DFT results

Q: What does GFN1-xTB (tight binding) give for 3C-SiC?
A: The energy relative to the P3m1 structure is -17.96 meV/atom.